## AuBe5 (space group F-43m, No. 216)
DFT-r2SCAN results
avg. Bader vol. (Au): 28.4 Å^3
avg. Bader vol. (Be): 2.7 Å^3

## Li2PuMo2O10 (space group P-1, No. 2)
r2SCAN+U results
avg. Bader vol. (Li): 3.3 Å^3
avg. Bader vol. (Pu): 14.7 Å^3
avg. Bader vol. (Mo): 10.8 Å^3
avg. Bader vol. (O): 18.0 Å^3

## C13H11NOS (space group P21)
r2SCAN+rVV10 results
avg. Bader vol. (C): 10.1 Å^3
avg. Bader vol. (H): 6.1 Å^3
avg. Bader vol. (O): 18.5 Å^3
avg. Bader vol. (N): 13.7 Å^3
avg. Bader vol. (S): 24.7 Å^3

## Mg5RhPt6 (space group Immm, No. 71)
DFT-r2SCAN results
avg. Bader vol. (Mg): 5.1 Å^3
avg. Bader vol. (Rh): 16.7 Å^3
avg. Bader vol. (Pt): 23.5 Å^3

## YPd2Al5 (space group Immm, No. 71)
DFT-r2SCAN results
avg. Bader vol. (Y): 16.8 Å^3
avg. Bader vol. (Pd): 33.3 Å^3
avg. Bader vol. (Al): 11.7 Å^3

## GaSnSe (space group R-3m, No. 166)
r2SCAN+rVV10 results
avg. Bader vol. (Ga): 18.7 Å^3
avg. Bader vol. (Sn): 30.0 Å^3
avg. Bader vol. (Se): 35.7 Å^3

## C7H5NO4 (space group P-1, No. 2)
r2SCAN+rVV10 results
avg. Bader vol. (C): 9.7 Å^3
avg. Bader vol. (H): 4.8 Å^3
avg. Bader vol. (O): 15.4 Å^3
avg. Bader vol. (N): 6.4 Å^3

## EuIn4 (space group C2/m, No. 12)
DFT-r2SCAN results
avg. Bader vol. (Eu): 23.0 Å^3
avg. Bader vol. (In): 29.0 Å^3

## Ca3Cu2Sn3 (space group Cmcm, No. 63)
DFT-r2SCAN results
avg. Bader vol. (Ca): 15.1 Å^3
avg. Bader vol. (Cu): 21.2 Å^3
avg. Bader vol. (Sn): 34.9 Å^3

## RbCoPuCl6 (space group P312, No. 149)
r2SCAN+U results
avg. Bader vol. (Rb): 29.2 Å^3
avg. Bader vol. (Co): 10.8 Å^3
avg. Bader vol. (Pu): 20.7 Å^3
avg. Bader vol. (Cl): 33.3 Å^3

## Ba4N2F (space group R-3m, No. 166)
r2SCAN+rVV10 results
avg. Bader vol. (Ba): 34.4 Å^3
avg. Bader vol. (N): 19.7 Å^3
avg. Bader vol. (F): 16.2 Å^3

## Sr2Zn17 (space group R-3m, No. 166)
DFT-r2SCAN results
avg. Bader vol. (Sr): 18.2 Å^3
avg. Bader vol. (Zn): 16.3 Å^3